- V$_7$W$_2$Mo$_2$ intermetallic (C2/m), (001) slab, 5.7-Å-thick slab: r²SCAN+rVV10 N(E) within ~0.2 eV of E$_F$ 0.996 states/eV per atom
- BiRhF$_6$ (bismuth rhodium fluoride) (R$\bar{3}$), point defect Pt$_\text{Rh}$, on 1 of 4 sublattice sites: r²SCAN+rVV10 net magnetic moment of the simulation cell (spin only) 1 μB, maximum site-projected spin moment 0.612 μB
- Fr$_2$HgF$_2$Cl$_2$ (I4/mmm), (100) slab, 9.9-Å-thick slab: PET-MAD-S 1.6 (machine-learned potential) E$_{surf}$ 0.25 J/m2
- Zr$_8$C$_4$N (R$\bar{3}$m): BEEF-vdW (remark: doubtful: the average over energy may be far from the value at the Fermi level itself, and can even change the other way) N(E) within ~0.4 eV of E$_F$ 0.403 states/eV per atom
- CoFe intermetallic, (110) film, thickness ≈ 8 Å, Mn substituted for the outermost Fe: PBEsol spin polarisation near the Fermi level -11.81 %, maximum site-projected spin moment 3.235 μB
- MgWRh$_2$ intermetallic (P4/mmm), (110) slab, 10.1-Å-thick slab: r²SCAN+SOC calculated energy band gap 0.00 eV
- Hf2PdSi2 (Immm), (100) surface, 3.8 Å film: r2SCAN work function φ 3.93 eV
- Mg$_2$Zn$_5$CdSe$_8$ (magnesium zinc cadmium selenide) (I$\bar{4}$m2), distant pair: LDA (remark: doubtful: it includes the strain energy of another functional's geometry) pair binding energy (negative = bound) -0.029 eV